First-principles data

When the point defect As_Se (site 2 of 2) in Ca2MgSe3 in Immm (on 1 of 15 sublattice sites) is calculated with GGA-PBEsol (remark: doubtful: the moment doesn't fit the electron count, so bands are partly filled on this k-mesh), the total magnetic moment per cell is 0.852 μB and the maximum local spin moment is 0.311 μB. We ran r²SCAN on vanadium on the gallium site in cubic gallium phosphide (on 1 of 27 sublattice sites) and found that its total magnetic moment per cell is 2 μB and its maximum local spin moment is 1.753 μB.